DFT results

DFT-PBE predicts that NaCl-type ILi has a harmonic average of the effective mass of holes over crystal directions of 0.775 m₀.